Computed values

Q: What does PBEsol give for the (110) surface plane of Ca2V2O7 (calcium pyrovanadate) in C2/m (16.7 Å thick film)?
A: The surface energy σ is 0.54 J/m^2.

Q: What does r2SCAN give for the (11-20) surface of HgGa4As4S in R3m (6.0 Å film)?
A: The surface energy σ is 0.63 J/m^2.

Task: estimate the r2SCAN+D3(BJ)-ATM result for the (110) surface plane of Zr2Lu2O7 in C2/m (10.9 Å thick film).
Answer: surface energy σ 1.41 J/m^2

Q: What does r2SCAN give for the (001) surface plane of ZnZr2C in Cmcm (4.5 Å thick film)?
A: The surface energy σ is 1.70 J/m^2.

Task: estimate the PBEsol result for the (10-10) surface plane of Y2NO in R-3m (9.8 Å thick film).
Answer: surface energy σ 2.04 J/m^2

Task: estimate the HSE12s result for the (10-11) surface plane of InAg4 in R-3m (7.7 Å thick film) (remark: doubtful: it includes the strain energy of another functional's geometry).
Answer: surface energy σ 0.61 J/m^2

Q: What does PBEsol give for the (111) surface plane of Sn2Cu in Fm-3m (11.1 Å thick film)?
A: The surface energy σ is 0.57 J/m^2.

Q: What does r2SCAN give for the (11-20) surface plane of RhTi2C in R-3m (5.9 Å thick film)?
A: The surface energy σ is 2.42 J/m^2.

Q: What does HSE06 give for the (10-10) surface plane of CrLiRb2Br6 in P-3m1 (18.9 Å thick film)?
A: The surface energy σ is 0.08 J/m^2.

Task: estimate the PBEsol result for the (100) surface plane of GaPd2SrSi in P4/nmm (6.4 Å thick film).
Answer: surface energy σ 1.04 J/m^2

Q: What does LDA give for the (010) surface plane of GaZnAgS3 in Cm (9.5 Å thick film) (remark: doubtful: it includes the strain energy of another functional's geometry)?
A: The surface energy σ is 0.53 J/m^2.

Q: What does r2SCAN+rVV10 give for the (110) surface plane of Al4Ni2PtRu in P4mm (10.6 Å thick film)?
A: The surface energy σ is 1.96 J/m^2.

Task: estimate the r2SCAN+D3(BJ)-ATM result for the (100) surface plane of NbSiC2 in Pmn21 (9.5 Å thick film).
Answer: surface energy σ 2.11 J/m^2

Task: estimate the PBEsol result for the (10-10) surface plane of Fe3As in P63/mmc (13.0 Å thick film).
Answer: surface energy σ 1.14 J/m^2

Q: What does MACE-MPA-0 (machine-learned potential) give for the (100) surface of CoNi4 in C2/m (3.5 Å film)?
A: The surface energy σ is 2.28 J/m^2.

Q: What does PBEsol give for the (11-20) surface of InGaNAs in R3m (9.3 Å film)?
A: The surface energy σ is 0.26 J/m^2.

Q: What does PET-OMat-S (machine-learned potential) give for the (010) surface of NaHgSe in C2/m (5.4 Å film)?
A: The surface energy σ is 0.17 J/m^2.

Task: estimate the SevenNet-0 (machine-learned potential) result for the (010) surface plane of HPbOI in Pnma (10.4 Å thick film).
Answer: surface energy σ 0.17 J/m^2

Q: What does optB88-vdW give for the (10-10) surface plane of WTaN in P31m (4.5 Å thick film) (remark: doubtful: it includes the strain energy of another functional's geometry)?
A: The surface energy σ is 2.72 J/m^2.

Task: estimate the PBEsol result for the (001) surface plane of SnTa2 in I4/mmm (9.0 Å thick film).
Answer: surface energy σ 3.58 J/m^2

Q: What does WC give for the (0001) surface plane of Al2Ag4Mg in R-3m (20.8 Å thick film) (remark: doubtful: it includes the strain energy of another functional's geometry)?
A: The surface energy σ is 0.79 J/m^2.

Task: estimate the PBEsol result for the (110) surface plane of Zn2PdNb in P4/mmm (4.1 Å thick film).
Answer: surface energy σ 1.70 J/m^2

Task: estimate the HSE06 result for the (10-10) surface plane of Al3MnY3Si2 in P-62m (5.9 Å thick film) (remark: not the ground state; doubtful: it includes the strain energy of another functional's geometry).
Answer: surface energy σ 1.39 J/m^2

Q: What does PET-OMAD-S (machine-learned potential) give for the (010) surface plane of Pt3La3P2 in Cmcm (11.0 Å thick film)?
A: The surface energy σ is 0.84 J/m^2.